DFT results

Within DFT (PBEsol), a film, in (11-20) orientation, of PdNi (about 8 Å thick, with Ru for the outermost Pd) is found to have a work function of 4.62 eV.
Within PBEsol+DMFT, P substituting for N in Fe7InN2 in Fm-3m (1 in 8) is found to have a largest lasting moment of a d shell in the paramagnet of 2.733 μB and a largest instantaneous moment of a d shell of 2.885 μB.
Within HISS+SOC, barium magnesium fluoride(010) in Cmcm (7.2 Å film) is found to have an electron affinity of 0.95 eV.
Rh6Zn5B(001) in Immm (12.2 Å film) was studied in HSE06 hybrid DFT (remark: doubtful: it includes the strain energy of another functional's geometry), where its surface energy equals 1.66 J/m².